DFT results

one hafnium atom incorporated on the silicon sublattice of ScSi at 2.1 Å below the scandium-terminated (010) face, axis convention c < a < b, Hf does not stay on the substitutional site | RPBE on rescaled rev-vdW-DF2 geometries (remark: the same calculation in rev-vdW-DF2 missed its lab check on pure metals; a host atom moved far off its site; reference state: run without spin, though it may be magnetic) | segregation energy (from the like site 5.4 Å deep, negative if this site is favored) -0.66 eV
Ti in P63/mmc, Au on Ti's site at the I2 stacking fault on (0001) | RPBE on r²SCAN geometries (remark: not checked against measurements) | segregation energy (on the site nearest the fault plane, negative if bound) -0.268 eV